DFT results

At the LAK + Boltzmann transport with a constant mean free path level, LaOsSi3 (I4mm, #107) (r2SCAN structure) (remark: the same calculation in r2SCAN missed its lab check) shows an apparent carrier density from the size of the mean Hall coefficient at 295 K of 4.15 ×10²² cm⁻³ and a Hall mobility at 295 K per nm of mean free path of 0.856 cm²/(V s).

At the r²SCAN + Boltzmann transport with a constant mean free path level, BaAg5 (P6/mmm, #191) (r2SCAN structure) (remark: this method missed its lab check; so anisotropic that a polycrystal's value can lie far from the mean) shows an apparent carrier density from the size of the mean Hall coefficient at 295 K of 2.04 ×10²² cm⁻³ and a Hall mobility at 295 K per nm of mean free path of 2.11 cm²/(V s).

At the r²SCAN + Boltzmann transport with a constant mean free path level, Ni3Bi2Se2 (C2/m, #12) (r2SCAN structure, axes c < b < a) (remark: this method missed its lab check; the bands' parts of the mean Hall coefficient nearly cancel, so unequal scattering could change even its sign) shows an apparent carrier density from the size of the mean Hall coefficient at 295 K of 3.97 ×10²² cm⁻³ and a Hall mobility at 295 K per nm of mean free path of 0.697 cm²/(V s).

At the r²SCAN with spin–orbit coupling + Boltzmann transport with a constant mean free path level, Hf3Cu4Si4 (Immm) (r2SCAN structure, axes a < b < c) (remark: the same calculation in r2SCAN missed its lab check) shows an apparent carrier density from the size of the mean Hall coefficient at 295 K of 2.41 ×10²² cm⁻³ and a Hall mobility at 295 K per nm of mean free path of 1.44 cm²/(V s).

According to r²SCAN + Boltzmann transport with a constant mean free path, Hf2PbC (P63/mmc) (r2SCAN structure) (remark: this method missed its lab check; so anisotropic that a polycrystal's value can lie far from the mean) has an apparent carrier density from the size of the mean Hall coefficient at 295 K of 3.87 ×10²² cm⁻³ and a Hall mobility at 295 K per nm of mean free path of 1.22 cm²/(V s).

At the r²SCAN with spin–orbit coupling + Boltzmann transport with a constant mean free path level, MoPt2 (Immm, #71) (r2SCAN structure, axes a < b < c) (remark: the same calculation in r2SCAN missed its lab check; the lattice has imaginary phonons at 295 K in one or more functionals; so anisotropic that a polycrystal's value can lie far from the mean) shows an apparent carrier density from the size of the mean Hall coefficient at 295 K of 5.50 ×10²² cm⁻³ and a Hall mobility at 295 K per nm of mean free path of 1.27 cm²/(V s).

At the HSE06 + Boltzmann transport with a constant mean free path level, stage-1 KC8 (r2SCAN structure, axes a < b < c) (remark: the same calculation in r2SCAN missed its lab check; so anisotropic that a polycrystal's value can lie far from the mean) shows an apparent carrier density from the size of the mean Hall coefficient at 295 K of 0.997 ×10²² cm⁻³ and a Hall mobility at 295 K per nm of mean free path of 3.07 cm²/(V s).

At the HSE06 + Boltzmann transport with a constant mean free path level, Zr4Al3 (P6/mmm, #191) (r2SCAN structure) (remark: the same calculation in r2SCAN missed its lab check; may not be converged) shows an apparent carrier density from the size of the mean Hall coefficient at 295 K of 3.32 ×10²² cm⁻³ and a Hall mobility at 295 K per nm of mean free path of 0.975 cm²/(V s).

According to r²SCAN with spin–orbit coupling + Boltzmann transport with a constant mean free path, LiCaPb (P-6m2, #187) (r2SCAN structure) (remark: the same calculation in r2SCAN missed its lab check) has an apparent carrier density from the size of the mean Hall coefficient at 295 K of 0.514 ×10²² cm⁻³ and a Hall mobility at 295 K per nm of mean free path of 2.89 cm²/(V s).

According to PBEsol + Boltzmann transport with a constant mean free path, Ca3Al2Ge2 (Immm, #71) (r2SCAN structure, axes a < b < c) (remark: the same calculation in r2SCAN missed its lab check; so anisotropic that a polycrystal's value can lie far from the mean) has an apparent carrier density from the size of the mean Hall coefficient at 295 K of 2.78 ×10²² cm⁻³ and a Hall mobility at 295 K per nm of mean free path of 0.596 cm²/(V s).

At the HSE06 + Boltzmann transport with a constant mean free path level, tetragonal SnP (r2SCAN structure) (remark: the same calculation in r2SCAN missed its lab check; so anisotropic that a polycrystal's value can lie far from the mean) shows an apparent carrier density from the size of the mean Hall coefficient at 295 K of 2.15 ×10²² cm⁻³ and a Hall mobility at 295 K per nm of mean free path of 2.30 cm²/(V s).

According to LAK + Boltzmann transport with a constant mean free path, Nb5Pd4As4 (I4/m, #87) (r2SCAN structure) (remark: the same calculation in r2SCAN missed its lab check) has an apparent carrier density from the size of the mean Hall coefficient at 295 K of 1.34 ×10²² cm⁻³ and a Hall mobility at 295 K per nm of mean free path of 1.81 cm²/(V s).

At the r²SCAN + Boltzmann transport with a constant mean free path level, LiAg2Ge (Fm-3m) (r2SCAN structure) (remark: this method missed its lab check) shows an apparent carrier density from the size of the mean Hall coefficient at 295 K of 3.00 ×10²² cm⁻³ and a Hall mobility at 295 K per nm of mean free path of 1.77 cm²/(V s).

At the HSE06 + Boltzmann transport with a constant mean free path level, La2PBr2 (P-3m1, #164) (r2SCAN structure) (remark: the same calculation in r2SCAN missed its lab check; without dispersion, so weakly bound layers or chains may lie too far apart; so anisotropic that a polycrystal's value can lie far from the mean; numerically unsure, as it hardly conducts in one direction) shows an apparent carrier density from the size of the mean Hall coefficient at 295 K of 1.04 ×10²² cm⁻³.

At the r²SCAN + Boltzmann transport with a constant mean free path level, PtSn4-type IrSn4 (r2SCAN structure, axes c < a < b) (remark: this method missed its lab check) shows an apparent carrier density from the size of the mean Hall coefficient at 295 K of 1.18 ×10²² cm⁻³ and a Hall mobility at 295 K per nm of mean free path of 2.71 cm²/(V s).

According to LAK + Boltzmann transport with a constant mean free path, ZrIrSn (P-62m, #189) (r2SCAN structure) (remark: the same calculation in r2SCAN missed its lab check; so anisotropic that a polycrystal's value can lie far from the mean; numerically unsure, as it hardly conducts in one direction) has an apparent carrier density from the size of the mean Hall coefficient at 295 K of 0.0976 ×10²² cm⁻³.